DFT results

crystal & functional & remark & step-descent barrier by hopping, from the upper step edge [eV] & ES barrier for descent by hopping, E$_{saddle}$(step) − E$_{saddle}$(terrace) [eV] \\
\hline
one adsorbed Nb atom at a close-packed step edge of Nb(110) & r²SCAN+rVV10 & this method missed its lab check on barriers; the program warned about an electronic state; the slab's magnetism may be an artefact & 1.581 & 1.199 \\